HSE06 on r2SCAN geometries gives an O atom (bonded to 2 In and 1 Ga at 1.84 to 2.16 Å) in low-density a-InGaZnO4 model with ρ = 5.53 g·cm⁻³ (defect-free, quenched sample 4) (remark: such values missed their lab check; a learned potential made the glass) a quadrupole coupling C_Q of ¹⁷O of 4.84 MHz. r2SCAN gives an O atom (bonded to 2 In and 2 Zn; 2.39 Å from the defect) at interstitial H (charge -1; as H on metal; nearest metals Zn at 1.6 Å, In at 2.0 Å, Zn at 2.3 Å, Zn at 2.8 Å and In at 3.3 Å) in amorphous In-Zn oxide (In:Zn = 1:2) (remark: such values missed their lab check; a learned potential made the glass; usually not the lowest form at this charge) a quadrupole coupling C_Q of ¹⁷O of 2.71 MHz and a field-gradient asymmetry η of 0.70. LAK on r2SCAN geometries predicts that an O atom (bonded to 1 In and 2 Ga; 3.01 Å from the defect) at an O vacancy holding one H (charge -1; as H on metal; the missing O was bonded to 3 In; nearest metals In at 1.4 Å, In at 2.1 Å, In at 2.3 Å, Zn at 2.9 Å and Zn at 3.3 Å) in non-crystalline In–Ga–Zn oxide with [In]:[Ga]:[Zn] = 4:2:3 (remark: such values missed their lab check; a learned potential made the glass; it may ionize in a larger cell; metals trap two of the electrons, and in HSE06 such forms are almost never as stable as charge +1) has a quadrupole coupling C_Q of ¹⁷O of 5.08 MHz. LAK on r2SCAN geometries predicts that an O atom (bonded to 4 Zn; 3.88 Å from the defect) at interstitial H (charge -1; as H on metal; nearest metals Zn at 1.6 Å, Zn at 1.9 Å, In at 2.9 Å, Zn at 3.0 Å and Zn at 3.0 Å) in non-crystalline In-Zn oxide of metal composition In:Zn = 1:3 (remark: such values missed their lab check; a learned potential made the glass; usually not the lowest form at this charge) has a quadrupole coupling C_Q of ¹⁷O of 2.68 MHz. LAK on r2SCAN geometries predicts that an O atom (bonded to 2 In and 2 Zn; 3.50 Å from the defect) at an O vacancy (charge +2; the missing O was bonded to 2 In and 2 Zn; nearest metals Zn at 2.3 Å, In at 2.4 Å, Zn at 2.5 Å, In at 2.6 Å and Zn at 3.0 Å) in non-crystalline In–Ga–Zn oxide with [In]:[Ga]:[Zn] = 5:1:6 (remark: such values missed their lab check; a learned potential made the glass; the sign means little, as η is near 1) has a quadrupole coupling C_Q of ¹⁷O of -2.69 MHz. LAK on r2SCAN geometries predicts that an O atom (bonded to 1 In and 2 Ga; to 1 In and 3 Ga without the defect; 3.52 Å from the defect) at interstitial H (charge -1; as a hydroxyl; nearest metals Ga at 2.5 Å, Ga at 2.6 Å, Zn at 2.6 Å, In at 2.8 Å and Ga at 2.8 Å) in non-crystalline In–Ga–Zn oxide with [In]:[Ga]:[Zn] = 1:2:1 (remark: such values missed their lab check; a learned potential made the glass; it may ionize in a larger cell; metals trap two of the electrons, and in HSE06 such forms are almost never as stable as charge +1) has a quadrupole coupling C_Q of ¹⁷O of 4.80 MHz. HSE06 on r2SCAN geometries gives an O atom (bonded to 4 In; 3.82 Å from the defect) at interstitial H (charge +1; as a hydroxyl; nearest metals In at 2.9 Å, In at 2.9 Å, In at 2.9 Å, In at 3.1 Å and In at 3.1 Å) in amorphous In2O3 (remark: such values missed their lab check; a learned potential made the glass) a quadrupole coupling C_Q of ¹⁷O of -2.35 MHz. r2SCAN predicts that an O atom (bonded to 2 In and 1 Ga; 1.65 Å from the defect) at interstitial H (charge -1; as a hydroxyl; nearest metals In at 2.6 Å, Ga at 2.7 Å, In at 2.8 Å, In at 2.9 Å and In at 2.9 Å) in amorphous In-Ga-Zn oxide (In:Ga:Zn = 2:2:1) (remark: such values missed their lab check; a learned potential made the glass; the structure isn't a minimum in HSE06; metals trap two of the electrons, and in HSE06 such forms are almost never as stable as charge +1; includes a lasting rearrangement of the glass) has a quadrupole coupling C_Q of ¹⁷O of -4.25 MHz and a field-gradient asymmetry η of 0.89. HSE06 on r2SCAN geometries predicts that an O atom (bonded to 4 In; 2.66 Å from the defect) at interstitial H (charge -1; as a hydroxyl; nearest metals In at 2.4 Å, In at 2.6 Å, In at 2.7 Å, In at 2.8 Å and Ga at 3.1 Å) in non-crystalline In-Ga oxide of metal composition In:Ga = 2:1 (remark: such values missed their lab check; a learned potential made the glass; metals trap two of the electrons, and in HSE06 such forms are almost never as stable as charge +1; the sign means little, as η is near 1) has a quadrupole coupling C_Q of ¹⁷O of 2.74 MHz. r2SCAN predicts that an O atom (bonded to 1 Ga and 3 Zn at 1.85 to 2.02 Å) in amorphous In-Ga-Zn oxide (In:Ga:Zn = 1:1:4) (defect-free, quenched sample 1) (remark: such values missed their lab check; a learned potential made the glass) has a quadrupole coupling C_Q of ¹⁷O of 2.90 MHz and a field-gradient asymmetry η of 0.33. r2SCAN predicts that an O atom (bonded to 3 Ga; to 1 In and 2 Ga without the defect; 2.37 Å from the defect) at an O vacancy holding two H (charge 0; as two H on metals; the missing O was bonded to 4 Ga; nearest metals Ga at 1.6 Å, Ga at 2.1 Å, Ga at 2.3 Å, Ga at 2.3 Å and Ga at 3.2 Å) in non-crystalline In-Ga oxide of metal composition In:Ga = 1:2 (remark: such values missed their lab check; a learned potential made the glass) has a quadrupole coupling C_Q of ¹⁷O of -3.50 MHz and a field-gradient asymmetry η of 0.64. LAK on r2SCAN geometries gives an O atom (bonded to 4 In; 2.64 Å from the defect) at interstitial H (charge -1; as H on metal; nearest metals In at 1.9 Å, In at 2.0 Å, In at 3.2 Å, In at 3.4 Å and In at 3.5 Å) in non-crystalline In-Ga oxide of metal composition In:Ga = 3:1 (remark: such values missed their lab check; a learned potential made the glass; usually not the lowest form at this charge) a quadrupole coupling C_Q of ¹⁷O of 2.18 MHz.